Computed values

| Crystal | Space group | Theory | Mean phonon frequency ⟨ω⟩ for Sr atoms [cm⁻¹] | Mean phonon frequency ⟨ω⟩ for Ca atoms [cm⁻¹] | Mean phonon frequency ⟨ω⟩ for Zn atoms [cm⁻¹] | Mean phonon frequency ⟨ω⟩ for Sb atoms [cm⁻¹] | Mean phonon frequency ⟨ω⟩ for P atoms [cm⁻¹] |
|---|---|---|---|---|---|---|---|
| orthorhombic SrCaZnSbP | Cmc2_1, #36 | r2SCAN+rVV10 | 113 | 149 | 143 | 107 | 231 |